{"compound": "Hf5ZrN4O6", "space_group": "Cm", "method": "MACE-MPA-0 (machine-learned potential)", "VRH shear modulus G [GPa]": 81.88, "polycrystalline Young's modulus (Hill) [GPa]": 213.4, "isotropic Poisson ratio (VRH)": 0.303}
{"compound": "YScInAl", "space_group": "F-43m", "method": "MACE-MPA-0 (machine-learned potential)", "VRH shear modulus G [GPa]": 22.85, "polycrystalline Young's modulus (Hill) [GPa]": 61.04, "elastic tensor component C11 [GPa]": 72.58, "elastic tensor component C12 [GPa]": 56.77, "elastic tensor component C44 [GPa]": 44.83, "isotropic Poisson ratio (VRH)": 0.336}
{"compound": "Hf4Nb3WC6", "space_group": "P1", "method": "PET-OMAD-S (machine-learned potential)", "VRH shear modulus G [GPa]": 149.2, "polycrystalline Young's modulus (Hill) [GPa]": 363.3, "frequency of the highest optical mode at Γ in the computed cell [cm⁻¹]": 682.9, "mixing energy relative to Hf2W2C3 and Hf2Nb2C3 in the C2/m structure [meV per atom]": -5.150, "isotropic Poisson ratio (VRH)": 0.217, "longitudinal sound velocity v_l (polycrystalline) [km/s]": 6.012}
{"compound": "CaRu2C2", "space_group": "I4/mmm", "method": "PET-OMat-S (machine-learned potential)", "VRH shear modulus G [GPa]": 52.66, "polycrystalline Young's modulus (Hill) [GPa]": 135.7, "elastic tensor component C11 [GPa]": 252.0, "elastic tensor component C12 [GPa]": 112.8, "elastic tensor component C13 [GPa]": 35.59, "elastic tensor component C33 [GPa]": 151.7}
{"compound": "MoGeO4", "space_group": "I4_1md", "method": "PET-OMat-S (machine-learned potential)", "VRH shear modulus G [GPa]": 100.2, "polycrystalline Young's modulus (Hill) [GPa]": 258.8, "elastic tensor component C11 [GPa]": 413.1, "elastic tensor component C12 [GPa]": 17.60, "elastic tensor component C13 [GPa]": 144.1, "elastic tensor component C33 [GPa]": 465.0}
{"compound": "Hf2Ni2Au", "space_group": "P4/mbm", "method": "PET-OMat-S (machine-learned potential)", "VRH shear modulus G [GPa]": 63.04, "polycrystalline Young's modulus (Hill) [GPa]": 167.4, "elastic tensor component C11 [GPa]": 240.4, "elastic tensor component C12 [GPa]": 113.7, "elastic tensor component C13 [GPa]": 136.3, "elastic tensor component C33 [GPa]": 203.0}
{"compound": "HfNbMnCo", "space_group": "F-43m", "method": "SevenNet-0 (machine-learned potential)", "VRH shear modulus G [GPa]": 21.10, "polycrystalline Young's modulus (Hill) [GPa]": 61.06, "elastic tensor component C11 [GPa]": 251.9, "elastic tensor component C12 [GPa]": 160.8, "elastic tensor component C44 [GPa]": 11.88, "isotropic Poisson ratio (VRH)": 0.447}
{"compound": "MgPt4Ni3Pd", "space_group": "Fmm2", "method": "MACE-MPA-0 (machine-learned potential)", "VRH shear modulus G [GPa]": 73.82, "polycrystalline Young's modulus (Hill) [GPa]": 195.0, "frequency of the highest optical mode at Γ in the computed cell [cm⁻¹]": 324.8, "mixing energy relative to MgPt4Pd4 and MgPt4Ni4 in the I4/mmm structure [meV per atom]": 4.233, "isotropic Poisson ratio (VRH)": 0.321, "longitudinal sound velocity v_l (polycrystalline) [km/s]": 4.446}
{"compound": "ScAlCl6", "space_group": "R3", "method": "PET-OMat-S+D3(BJ) (machine-learned potential)", "VRH shear modulus G [GPa]": 9.50, "polycrystalline Young's modulus (Hill) [GPa]": 24.33, "frequency of the highest optical mode at Γ in the computed cell [cm⁻¹]": 392.8, "mixing energy relative to ScCl3 and AlCl3 in the R-3 structure [meV per atom]": 7.653, "isotropic Poisson ratio (VRH)": 0.281}
{"compound": "Co6Pd", "space_group": "R-3m", "method": "MEAM (force field)", "VRH shear modulus G [GPa]": 90.25, "polycrystalline Young's modulus (Hill) [GPa]": 237.1, "elastic tensor component C11 [GPa]": 334.8, "elastic tensor component C12 [GPa]": 150.7, "elastic tensor component C13 [GPa]": 141.2, "elastic tensor component C33 [GPa]": 368.6}
{"compound": "Ru3Rh2CoAl6", "space_group": "Immm", "method": "MACE-MPA-0 (machine-learned potential)", "VRH shear modulus G [GPa]": 132.0, "polycrystalline Young's modulus (Hill) [GPa]": 326.9, "isotropic Poisson ratio (VRH)": 0.238, "longitudinal sound velocity v_l (polycrystalline) [km/s]": 7.096, "v_t (polycrystal) [km/s]": 4.159, "Debye temperature derived from elastic moduli [K]": 580.4}
{"compound": "In2Al3GaSe6", "space_group": "Cm", "method": "PET-OMAD-S+D3(BJ) (machine-learned potential)", "VRH shear modulus G [GPa]": 17.32, "polycrystalline Young's modulus (Hill) [GPa]": 44.07, "frequency of the highest optical mode at Γ in the computed cell [cm⁻¹]": 391.3, "mixing energy relative to InGa2Se3 and InAl2Se3 in the C2/m structure [meV per atom]": -8.142, "isotropic Poisson ratio (VRH)": 0.272}
{"compound": "TiNi5", "space_group": "F-43m", "method": "EAM (force field)", "VRH shear modulus G [GPa]": 60.95, "polycrystalline Young's modulus (Hill) [GPa]": 158.8, "elastic tensor component C11 [GPa]": 203.6, "elastic tensor component C12 [GPa]": 98.92, "elastic tensor component C44 [GPa]": 67.49, "frequency of the highest optical mode at Γ in the computed cell [cm⁻¹]": 442.2}
{"compound": "ScRu2Bi", "space_group": "Fm-3m", "method": "PET-MAD-S 1.6 (machine-learned potential)", "VRH shear modulus G [GPa]": 93.65, "polycrystalline Young's modulus (Hill) [GPa]": 235.0, "elastic tensor component C11 [GPa]": 335.2, "elastic tensor component C12 [GPa]": 71.84, "elastic tensor component C44 [GPa]": 74.35, "isotropic Poisson ratio (VRH)": 0.255}
{"compound": "wolframite-type GaTaO4", "space_group": "P2/c", "method": "SevenNet-0+D3(BJ) (machine-learned potential)", "VRH shear modulus G [GPa]": 79.31, "polycrystalline Young's modulus (Hill) [GPa]": 209.4, "isotropic Poisson ratio (VRH)": 0.320, "longitudinal sound velocity v_l (polycrystalline) [km/s]": 6.088, "v_t (polycrystal) [km/s]": 3.130, "Debye temperature derived from elastic moduli [K]": 472.8}
{"compound": "MgTa4Rh5", "space_group": "P4/mmm", "method": "SevenNet-l3i5 (machine-learned potential)", "VRH shear modulus G [GPa]": 34.81, "polycrystalline Young's modulus (Hill) [GPa]": 98.39, "elastic tensor component C11 [GPa]": 210.1, "elastic tensor component C12 [GPa]": 161.6, "elastic tensor component C13 [GPa]": 179.8, "elastic tensor component C33 [GPa]": 265.7}